| formula | case | method | remark | infrared band strength per cell for out-of-plane polarisation [km/mol] |
|---|---|---|---|---|
| SiO2(101) (α-cristobalite, 4.9 single silanols/nm²) | band of the O-H stretch of weakly hydrogen-bonded OH bonded to Si and Zn (one mode per cell) at the reacting site before the step Zn-O-H* + Hf(NMe2)4 → Zn-O-Hf(NMe2)3* + HNMe2 (earlier: ZnMe2 binds at O-H and loses Me as CH4, then H2O replaces the grafted group's Me with OH, releasing CH4), 1.6 nm² cell | DFT-PBEsol | not checked against measurements | 0.0 |